Computed values

| Formula | Space group | System | Theory | Remark | Result |
|---|---|---|---|---|---|
| Pd₂AuBi₄ | R3̄m, #166 | at 2 GPa | MACE-MPA-0 (machine-learned potential) | - | volume 25.0 Å^3/atom |
| ordered Cd₀.₅Hg₀.₅S₀.₇₅Se₀.₂₅ | Pm, #6 | -2.25% biaxial strain in the (010) plane | PET-MAD-S 1.6 (machine-learned potential) | - | volume 26.0 Å^3/atom |
| YAl2CNO | R-3m | - | DFT (PBEsol) | - | volume 12.1 Å^3/atom |
| Zr2Ti2Fe2As3 | Ima2 | - | PBEsol+DMFT | - | largest long-lived d-shell local moment in the paramagnetic state 0.478 Bohr magnetons; maximum short-time (τ = 0) d-shell moment 1.865 Bohr magnetons; quasiparticle mass renormalization 1.383 |
| Ta₂NbC₃ | Cmmm, #65 | - | AM05 | doubtful: it includes the strain energy of another functional's geometry | ΔE relative to the Cmcm configuration 0.266 meV atom⁻¹ |
| Pt3Cu5 | P4mm | - | BLYP | - | DOS near EF (about ±0.2 eV) 0.510 states/eV per atom |
| LaCdIn | P6₃mc, #186 | - | HSE06 hybrid DFT | - | DOS near EF (about ±0.2 eV) 0.112 states/eV per atom |
| Y₂Ni₄AlSi₃ | P4̄m2, #115 | - | r2SCAN meta-GGA | - | volume 15.0 Å^3/atom |
| Zr₂MoC₂ | P6̄m2, #187 | on the lattice of Ti2MoC2 | r2SCAN meta-GGA | - | average nearest-neighbor distance 2.121 Å; avg. 1NN shell distance (Zr site) 2.217 Å |
| Ta₂As₂SO | P1̄, #2 | - | r2SCAN meta-GGA | - | DOS near EF (about ±0.4 eV) 0.347 states/eV per atom |
| Pt₃Ni₃Cd₂ | Pmmm, #47 | spins ferromagnetic | TASK | - | theoretical bandgap energy 0.00 eV |
| Nb₄MoGe₃ | I4/mcm, #140 | - | optPBE-vdW | - | E_f -0.40 eV atom⁻¹ |
| SmPdGe | Cmcm, #63 | - | PBEsol+DMFT | - | largest long-lived d-shell local moment in the paramagnetic state 0.016 Bohr magnetons; maximum short-time (τ = 0) d-shell moment 0.774 Bohr magnetons; quasiparticle mass renormalization 1.011 |
| urea phase IV (CH₄N₂O) | - | at 2 GPa | TASK | - | hole effective mass mh* harmonically averaged over directions 3.990 mₑ |
| Ta4ZnSnC2 | P-6m2 | - | vdW-DF | - | theoretical bandgap energy 0.00 eV |
| Ba₂Mg₂AgAu₃Zn₂ | C2, #5 | - | MACE-MPA-0 (machine-learned potential) | - | volume 24.6 Å^3/atom |